Computed values

Calculations on monoclinic CsAgMnO$_3$ [P2$_1$/m, no. 11] with r2SCAN+U yield a largest atomic magnetic moment of 2.61 μB, a μ$_{0M}$ of 0.00 T and a magnetic energy difference ΔE = E$_{other}$ − E$_{FM}$ (lowest-energy other order) of -64 meV per magnetic atom.
With r2SCAN+rVV10, we obtain for orthorhombic UNF$_2$ [Cmcm, no. 63] a bulk modulus B of 98 GPa.
With DFT-r2SCAN, we obtain for CrAu2 [C2/m] a formation energy per atom of -0.10 eV/atom.
With optB86b-vdW, we obtain for rhombohedral PaTi$_2$ [R$\bar{3}$m, no. 166] a cell volume per atom of 19.9 Å³/atom.
With DFT-r2SCAN, we obtain for monoclinic ordered Ba$_{2.5}$Sr$_{0.5}$O$_5$C [P2$_1$, no. 4] a formation energy per atom of -2.56 eV/atom.
Calculations on orthorhombic CrMoO$_4$ [Pnc2, no. 30] with r2SCAN+U yield a density of 5.58 g cm⁻³.
With G0W0 with the Bethe-Salpeter equation (from r2SCAN), we obtain for orthorhombic CaCO$_3$ [P2$_1$2$_1$2$_1$, no. 19] a calculated optical energy gap from BSE on top of G0W0 of 6.21 eV, an energy of the lowest-lying direct excitonic state at the G₀W₀+BSE level of 6.21 eV and a calculated exciton binding energy included in the optical gap of 2.60 eV.
Calculations on chalcopyrite MgSiAs$_2$ with DFT-r2SCAN yield a cell volume per atom of 23.4 Å³/atom.